(POBr3)2(Br2) [P-1] by r2SCAN+D4 -> ρ 3.15 g/cm^3
Sr2Pd2Al [I4/mmm, #139] by r²SCAN -> ρ 5.06 g/cm^3, E_coh 3.49 eV atom⁻¹, density of states at the Fermi level 0.587 per eV per atom
Cs2MnBr6 [Fm-3m, #225] by r2SCAN+U -> ρ 4.26 g/cm^3, E_hull (compound itself excluded from the hull) 39 meV atom⁻¹
C15 NbCo2 [Fd-3m, #227] by PBE -> ρ 9.20 g/cm^3, E_hull (compound itself excluded from the hull) 24 meV atom⁻¹, E_coh 5.84 eV atom⁻¹, density of states at the Fermi level 1.63 per eV per atom